Formula  Space group  Method  Result
calcium lanthanum aluminum oxide (CaLaAl3O7)  P21  DFT (r2SCAN)  depth of the hole polaron level 2.59 eV; energy gain upon hole self-trapping 1.099 eV
Zn2SiO4  I-42d  r2SCAN+rVV10  depth of the hole polaron level 1.50 eV; energy gain upon hole self-trapping 0.45 eV
scandium indium oxide (Sc2In4O9)  P-3c1  r2SCAN+rVV10  depth of the hole polaron level 1.13 eV; energy gain upon hole self-trapping 0.28 eV
perovskite CaSnO3  -  r2SCAN+rVV10  depth of the hole polaron level 1.66 eV; energy gain upon hole self-trapping 0.573 eV
strontium hafnium oxide (Sr6HfO8)  Fm-3m  DFT (r2SCAN)  depth of the hole polaron level 1.70 eV; energy gain upon hole self-trapping 0.62 eV
potassium barium vanadium oxide (KBaVO4)  Pnma  DFT (r2SCAN)  depth of the hole polaron level 1.37 eV; energy gain upon hole self-trapping 0.54 eV; depth of the self-trapped hole level on O 1.37 eV
KScHBP2O9  P-1  DFT (r2SCAN)  depth of the hole polaron level 3.34 eV; energy gain upon hole self-trapping 0.90 eV
NaGe2N3  Cmc21  DFT (r2SCAN)  depth of the hole polaron level 1.17 eV; energy gain upon hole self-trapping 0.42 eV
Tl3(CO3)F  P21  r2SCAN+rVV10  depth of the hole polaron level 1.34 eV; energy gain upon hole self-trapping 0.56 eV
BaMg2O3  Immm  DFT (r2SCAN)  depth of the hole polaron level 1.48 eV; energy gain upon hole self-trapping 0.38 eV; depth of the self-trapped hole level on O 1.48 eV
bismuth indium oxide (Bi3InO6)  R-3  DFT (r2SCAN)  depth of the hole polaron level 1.16 eV; energy gain upon hole self-trapping 0.47 eV
monoclinic Y2O3  -  DFT (r2SCAN)  depth of the hole polaron level 1.88 eV; energy gain upon hole self-trapping 0.52 eV; depth of the self-trapped hole level on O 1.88 eV
double perovskite Ca3TeO6  -  DFT (r2SCAN)  depth of the hole polaron level 1.92 eV; energy gain upon hole self-trapping 0.731 eV
barium magnesium oxide (BaMgO2)  P3121  DFT (r2SCAN)  depth of the hole polaron level 1.45 eV; energy gain upon hole self-trapping 0.54 eV